Compound & System & Method & Remark & Core-level O 1s binding energy (from the vacuum level of the adsorbate-free surface, calibrated to one measured line) [eV] & Core-level O 1s binding-energy shift (relative to the substrate's own line) [eV] \\
\hline
α-cristobalite SiO2(101) slab with single (Q3) silanols at a coverage of 4.9 nm⁻² & O atom (in C2H7HfO3Zn; bonded to H and Hf; accepting an H bond from O) of the adsorbed product of the step Hf-O-H* + ZnEt2 → Hf-O-ZnEt* + C2H6 (earlier: HfCl4 binds at O-H and loses Cl as HCl, then H2O replaces the grafted group's Cl with OH, releasing HCl (three times)), surface coverage 0.61 nm⁻² & PBEsol ΔSCF on r2SCAN+rVV10 geometries & its lab check passed, but had no case like this; the product may have lower forms & 537.75 & -0.19 \\